Simulation summary

Compound & Space group & Case & Theory & Result \\
\hline
La4Y2O9 & C2/m & at 15 GPa & GGA-PBEsol & maximum first-shell bond length around lanthanum 2.685 Å; relative volume variation -9.495 % \\
LaLuAl2O6 & Imm2 & -0.5% biaxial strain in the (100) plane & GGA-PBEsol & maximum first-shell bond length around lanthanum 2.482 Å; ε$_{zz}$ (z normal to the (100) plane) 0.293 % \\
Ca3La3Sn2 & Pmmm & -1.5% biaxial strain in the (001) plane & GGA-PBEsol & maximum first-shell bond length around lanthanum 3.586 Å; ε$_{zz}$ (z normal to the (001) plane) 0.967 % \\
orthorhombic La1 N1 O2 Zr1 & #51 & - & r²SCAN & maximum first-shell bond length around lanthanum 2.412 Å \\
orthorhombic La-123 & - & (001)-plane biaxial strain: +2% & r²SCAN & maximum first-shell bond length around lanthanum 2.537 Å; ε$_{zz}$ (z normal to the (001) plane) -1.542 % \\
monoclinic K1 La1 S4 Si1 & #11 & uniaxial strain ε = -1% along [100] & r²SCAN & maximum first-shell bond length around lanthanum 2.984 Å; average transverse strain 0.270 % \\